crystal & space group & case & theory & remark & result \\
\hline
WAl(001) slab & P4/nmm, No. 129 & thickness t = 11.6 Å & PBEsol & - & WF 3.7 eV \\
HfMoSn3Se10 & Cm & sheet, 1 layer & r2SCAN+rVV10+SOC & doubtful: it includes the strain energy of another functional's geometry & E$_f$ -0.5 eV/atom \\
BSi2P & I-42d & - & PBEsol+D3 & doubtful: the gap is so narrow that the bands may be inverted & reciprocal of the direction-averaged inverse hole effective mass 0.293 m_0 \\
InGaAlSb3 & P3m1 & neutral F interstitial, 36-atom cell, from the pure elements & LDA & doubtful: it includes the strain energy of another functional's geometry & defect formation energy -3.4 eV \\
Ti2TaCo8Al & Pmm2 & Zr substituting for Ti (next to 2 Al, 12 Co and 2 Ti), 1 in 4 & PBEsol & doubtful: two programs disagree under PBEsol & spin polarization ratio near the Fermi energy -13.42 %; net spin magnetic moment per cell 4.649 Bohr magnetons \\
NaLiV$_2$Se$_3$S & C2/m, No. 12 & - & PBEsol & doubtful: the gap is so narrow that the bands may be inverted & effective mass of electrons 0.82 m_0 \\
Ba$_3$Ca(11-20) slab & P-6m2, No. 187 & thickness t = 6.3 Å & HSEsol & doubtful: a label or description may not fit the structure that was computed & WF 2.4 eV \\
Hf5TiCN5 & Pm & neutral N vacancy (site 1 of 5), 24-atom cell & r2SCAN+SOC & - & electronic density of states near the Fermi level (within about 0.4 eV) 0.316 states/eV per atom \\
Sr2TiTaO6 & Fm-3m & neutral Sr vacancy, 30-atom cell, from the pure elements & PBEsol & - & defect formation energy 3.0 eV \\
lanthanum oxyorthosilicate & P2$_1$/c, No. 14 & Ti$_{La}$ defect (8-fold site), 1/8 substitution & HSE06 & - & ΔE$_{sub}$ 3.4 eV \\
Sc4PdGa3 & Pmm2 & neutral Pd vacancy, 32-atom cell, from the pure elements & LDA & doubtful: it includes the strain energy of another functional's geometry & defect formation energy 2.7 eV \\
Cu3Sn & - & (0001) film, about 8 Å thick, with Al for the outermost Sn & r2SCAN & - & electronic density of states near the Fermi level (within about 0.2 eV) 0.450 states/eV per atom \\
In$_3$GaAl$_4$SbAs$_7$ & Pm, No. 6 & - & r2SCAN & - & effective mass of electrons 0.08 m_0 \\
AlB2-type BaGa2 & P6/mmm & neutral Ba vacancy, 24-atom cell, Ba-rich & HSE06 & doubtful: it includes the strain energy of another functional's geometry & defect formation energy 3.2 eV \\
Cs$_2$MoBr$_6$ & Fm-3m, No. 225 & Se$_{Br}$ defect, 1/24 substitution & OFR2 & doubtful: it includes the strain energy of another functional's geometry & ΔE$_{sub}$ 1.1 eV \\
GeSi$_3$C & R3m, No. 160 & - & HSE06 & - & electronic density of states near the Fermi level (within about 0.4 eV) 0.048 states/eV per atom \\